Calculated properties

compound  space group  system  method  remark  result
beta-Si3N4  P63/m  P on Si's site next to P on Si's site, charge +1, spin 1/2, about C1 symmetry, nucleus: Si with 4 N at 1.72 to 1.73 Å, 2.89 Å from the atom with the most spin  DFT-HSE06  this charge is never the stable one  ∫(ρ↑ − ρ↓) dV over the atom's Voronoi cell 0.031 electrons; s-orbital spin population in the atom's PAW sphere 0.008 electrons; atomic p spin population ρ_p (PAW sphere) 0.013 electrons; d contribution to the site's PAW-sphere spin magnetisation 0.005 electrons
a-In–Ga–Zn–O with cation ratio In:Ga:Zn = 3:1:2  -  O atom (of those within 4 Å) whose 1s level changes most at an O vacancy (charge 0)  LAK with a full core hole on r2SCAN geometries  such values missed their lab check; a learned potential made the glass; some sites may ionize in a larger cell; some sites include a lasting rearrangement of the glass  maximum over 14 sites of the intensity-weighted mean energy of the O K-edge absorption in the 528–548 eV range, with 1 eV broadening and calibration to the measured ZnO peak 538.98 eV; 1σ width of the distribution of O K-edge spectral centroids over 14 absorbing sites 0.24 eV; O K-edge onset shift relative to the same atom without the defect, averaged over 14 sites -0.24 eV; displacement of the oxygen K-edge absorption threshold energy from the same atom's defect-free value, minimum over 14 sites -0.73 eV; chemical shift of the O K absorption edge onset relative to the same atom with no defect (top of the range over 14 sites) 0.06 eV; O K-edge onset shift std. dev. (1σ, 14 sites) 0.23 eV